First-principles data

Calculations on tetragonal Co2SSe (I-42d, No. 122) with PBEsol yield a density of states within about 0.2 eV of the Fermi level of 1.005 states/eV per atom.

With r²SCAN, we obtain for monoclinic Ru3Cu7 (Cm, No. 8) a density of states within about 0.2 eV of the Fermi level of 0.771 states/eV per atom.

Calculations on hexagonal Fe3In (P63/mmc, No. 194) (120° spin structure) with LDA yield a density of states within about 0.2 eV of the Fermi level of 1.469 states/eV per atom, a largest spin moment on one atom of 1.880 μB and an energy relative to the parallel start of 247.8 meV per Fe atom.

Calculations on monoclinic Sc2CuC2 (C2/m, No. 12) with HSE06 yield a density of states within about 0.2 eV of the Fermi level of 0.146 states/eV per atom.

With PBEsol, we obtain for monoclinic Ti2W5 (C2/m, No. 12) a density of states within about 0.2 eV of the Fermi level of 0.778 states/eV per atom, a shear modulus (Hill average) of 96.54 GPa, a Young's modulus (Hill average) of 256.3 GPa, a Poisson's ratio (Hill average) of 0.327, a longitudinal speed of sound in a polycrystal of 4.932 km/s and a transverse speed of sound in a polycrystal of 2.499 km/s.

With r²SCAN, we obtain for Rh2Co3 (Fmmm) (at 10 GPa) a density of states within about 0.2 eV of the Fermi level of 1.076 states/eV per atom, a spin polarisation near the Fermi level of -47.77 % and a largest spin moment on one atom of 2.027 μB.

Calculations on B2 RuGa (Pm-3m) (+1.5% biaxial strain in the (001) plane, other dimensions held) with LDA yield a density of states within about 0.2 eV of the Fermi level of 0.935 states/eV per atom and a mean Fermi velocity of 4.700 10⁵ m/s.

With r²SCAN, we obtain for orthorhombic Co2PtCu4 (Imm2, No. 44) (in the unit cell of Co2PtNi4) a density of states within about 0.2 eV of the Fermi level of 0.589 states/eV per atom, a spin polarisation near the Fermi level of -51.76 % and a largest spin moment on one atom of 1.966 μB.